PET-OMat-S (machine-learned potential) predicts that TiPtNiAl3(010) surface (#38) (7.8 Å film) has a surface energy of 1.56 J/m². MACE-MPA-0 (machine-learned potential) predicts that a Cd_{Al} center in B2 IrAl (#221) (1 in 16) has a substitution energy of 2.72 eV.